Sb at the Σ13 (320)[001] symmetric tilt grain boundary in fcc Cu, substituting on the most open Cu site, one solute atom per 0.69 nm²
functional: DFT-r2SCAN
remark: this method missed its lab check
segregation energy ΔE_seg from a bulk Cu substitutional site (negative if bound): -1.00 eV

amorphous InGaZnO_x (In/Ga/Zn molar ratio 1/3/2), O atom (bonded to 2 Ga and 1 Zn; 3.56 Å from the defect) at an O vacancy holding one H (charge +1; as H on metal; the missing O was bonded to 3 Ga; nearest metals Ga at 1.8 Å, Ga at 1.8 Å, Ga at 3.3 Å, Ga at 3.4 Å and Ga at 3.4 Å)
functional: DFT-r2SCAN
remark: such values missed their lab check; a learned potential made the glass
NQCC C_Q for ¹⁷O: 4.08 MHz
electric field gradient asymmetry parameter: 0.63

amorphous Si₃N₄ with F and NH surface densities of 4.3 and 4.3 nm⁻², respectively, etch step (*N)SiF3 + CHF3(g) → *N(CHF2) + SiF4(g) (CHF3 breaking the last Si-N back bond; once the site has reacted with 2 HF), at the Si that starts bonded to F at 1.57, F at 1.58, F at 1.58 and N at 1.67 Å, whose 1.67 Å bond breaks, 1.16 nm² cell
functional: rev-vdW-DF2//r²SCAN+rVV10
remark: not checked against measurements; one patch of a glass that a learned potential made; one site of one small amorphous model; the surface is metastable, as it has a lower form
binding energy of the reactant to the surface (negative if bound): -0.37 eV

homogeneous gas-phase protolytic reaction between GeH₄ and PH₃ producing GeH₃PH₂ and H₂
functional: PW6B95-D3(BJ)//ωB97X-D3(BJ)
remark: the same calculation in ωB97M-V missed its lab check on activation energies
enthalpy of activation at 298 K (singlet pathway, from separated reactants): 242.8 kJ/mol

AlAs (space group F-43m), C on As's site at the Al core of the 90° Shockley partial, Burgers vector 1/6⟨112⟩, line along ⟨110⟩, glide plane (111), core structure: glide set, with the double-period reconstruction, one defect per 16.1 Å of line
functional: DFT-r2SCAN
d_min(C–X) in bulk, X = any neighboring atom, charge state -1: 2.02 angstrom
Löwdin atomic charge on C in the bulk (q = -1): -1.05 e

AB-type thermal ALD of Mo on Mo(110) (A = MoH2(EtCp)2, B = H₂O), doses: 10 Pa for 2 s then 100 Pa for 10 s, with 5 s purges
functional: a mean-field microkinetic model on rev-vdW-DF2 (worse than guessing on published processes)
remark: this model missed its lab check; the precursor already loosens a ligand as it lands; the model has no sink for the precursor's carbon, so any that stays limits growth; saturation is unsure, as dense layers rebuild the surface; self-limited growth, with solid MoC favoured
net growth per cycle of molybdenum at a deposition temperature of 400 °C: 0.52 atoms/nm²

thermal Ir ALD on Ir(211) with (EtCp)Ir(COD) as the precursor and NH₃ as the co-reactant, doses: 10 Pa for 2 s then 100 Pa for 10 s, with 5 s purges, cod: 1,5-cyclooctadiene
functional: a mean-field microkinetic model on RPBE//rev-vdW-DF2 (worse than guessing on published processes)
remark: this model missed its lab check; every site acts as a step edge in the model; the precursor already loosens a ligand as it lands; the model has no sink for the precursor's carbon, so any that stays limits growth; no growth of Ir, with solid C favoured; that may be false, as this functional puts deposition too far uphill
net growth per cycle of iridium at a deposition temperature of 100 °C: 0.0077 atoms/nm²

SiCl₃OCH₃* on Si-terminated ZrSi₂(021) (c < a < b)
functional: rev-vdW-DF2
remark: this method missed its lab check on binding energies; an adsorbed state has a lower form, perhaps behind a barrier
adsorption free energy in the harmonic approximation at 200 °C and 10 Pa: 0.84 eV
adsorption free energy in the harmonic approximation at 300 °C and 10 Pa: 1.09 eV
adsorption free energy in the harmonic approximation at 400 °C and 10 Pa: 1.34 eV

clean W(110) single-crystal surface, ordered monolayer of the phosphonic acid C11H26NO3P (R-PO(OH)2 → RPO3H* + ½ H2, R = 11-aminoundecyl)
functional: rev-vdW-DF2
remark: not checked against measurements; a small difference, which magnifies errors
energy change per molecule added on taking the packing density from 3.54 to 4.04 per nm² (negative if energy is released): -3.7 eV
energy change per molecule added on taking the packing density from 4.04 to 4.72 per nm² (negative if energy is released): -5.0 eV

reaction MoBr4(g) + Si3H8(g) → MoSi2(s) + SiBr4(g) + 4 H2(g)
functional: CCSD(T) with measured sublimation enthalpies and rev-vdW-DF2's formation energy of the solid
change in enthalpy on reaction, ΔH, at 298 K: -5.36 eV

cubic Al₃Sc (space group Pm3̄m), Os diffusion by exchange with a vacancy, on Al's site, paired with a vacancy of Al
functional: optB86b-vdW on r²SCAN geometries
remark: not checked against measurements
vacancy–solute binding energy, positive for attraction: 0.01 eV

Ta diffusion within the Σ5 symmetric tilt grain boundary with (310) boundary plane and [001] tilt axis in fcc Rh
functional: DFT-PBEsol
remark: the same calculation in r2SCAN missed its lab check
energy barrier for migration along [001] of the pair formed by Ta on a Rh site and a Rh vacancy: 1.23 eV
energy barrier for migration along [13̄0] of the pair formed by Ta on a Rh site and a Rh vacancy: 1.37 eV
Ta interstitial(cy) migration barrier along [001]: 0.72 eV
Ta interstitial(cy) migration barrier along [13̄0]: 0.90 eV